Computed values

With r2SCAN, we obtain for LaPt2Sn in P63/mmc a La 5d PDOS at EF (states/eV/La atom) of 0.52, a La 4f PDOS at EF (states/eV/La atom) of 0.072, a Pt 5d PDOS at EF (states/eV/Pt atom) of 0.20, a Sn 5s PDOS at EF (states/eV/Sn atom) of 0.037 and a Sn 5p PDOS at EF (states/eV/Sn atom) of 0.63.